compound; symmetry; system; method; result
NiV2Se4; C2/m, #12; double counting: fixed, kelvin: 600; PBEsol+DMFT at 600 K with a fixed double counting, paramagnetic; "paramagnetic DMFT band gap 0.0 eV; DMFT mass renormalization 2.8; Sommerfeld constant per formula unit calculated within DMFT 53.9 mJ/(mol K²); maximum persistent local magnetic moment along one axis in the paramagnetic state (DMFT) 1.5 μB; largest instantaneous local magnetic moment along one axis from DMFT 2.29 μB"
Mn4Ni3Cu3Si2; P-6m2, #187; double counting: fixed, kelvin: 600; PBEsol+DMFT at 600 K with a fixed double counting, paramagnetic; "paramagnetic DMFT band gap 0.0 eV; maximum persistent local magnetic moment along one axis in the paramagnetic state (DMFT) 3.6 μB; largest instantaneous local magnetic moment along one axis from DMFT 3.72 μB"
LuTiO3; Pnma; double counting: following, kelvin: 1200; PBEsol+DMFT at 1200 K, paramagnetic; "paramagnetic DMFT band gap 0.5 eV; maximum persistent local magnetic moment along one axis in the paramagnetic state (DMFT) 0.9 μB; largest instantaneous local magnetic moment along one axis from DMFT 1.33 μB"
ferroferric oxide (Fe3O4); I41/amd, #141; double counting: following, kelvin: 600; PBEsol+DMFT at 600 K, paramagnetic; "paramagnetic DMFT band gap 3.8 eV; maximum persistent local magnetic moment along one axis in the paramagnetic state (DMFT) 4.8 μB; largest instantaneous local magnetic moment along one axis from DMFT 4.77 μB"
cobalt trifluoride (CoF3); C2/c, #15; double counting: following, kelvin: 600; PBEsol+DMFT at 600 K with no U on the anions, paramagnetic; "paramagnetic DMFT band gap 3.0 eV; maximum persistent local magnetic moment along one axis in the paramagnetic state (DMFT) 3.7 μB; largest instantaneous local magnetic moment along one axis from DMFT 3.70 μB"
RbCo4O8; I4/m, #87; u: 8.2, double counting: following, kelvin: 600; PBEsol+DMFT at 600 K with U = 8.2 eV, paramagnetic; "paramagnetic DMFT band gap 0.0 eV; DMFT mass renormalization 1.8; Sommerfeld constant per formula unit calculated within DMFT 96.8 mJ/(mol K²); maximum persistent local magnetic moment along one axis in the paramagnetic state (DMFT) 0.5 μB; largest instantaneous local magnetic moment along one axis from DMFT 1.46 μB"
Sc4Fe2PdHg; R-3m, #166; double counting: fixed, kelvin: 600; PBEsol+DMFT at 600 K with a fixed double counting, paramagnetic; "paramagnetic DMFT band gap 0.0 eV; DMFT mass renormalization 1.5; Sommerfeld constant per formula unit calculated within DMFT 27.3 mJ/(mol K²); maximum persistent local magnetic moment along one axis in the paramagnetic state (DMFT) 0.7 μB; largest instantaneous local magnetic moment along one axis from DMFT 1.87 μB"
HfCo2Ni3; R3m, #160; double counting: fixed, kelvin: 600; PBEsol+DMFT at 600 K with a fixed double counting, paramagnetic; "paramagnetic DMFT band gap 0.0 eV; maximum persistent local magnetic moment along one axis in the paramagnetic state (DMFT) 1.5 μB; largest instantaneous local magnetic moment along one axis from DMFT 1.81 μB"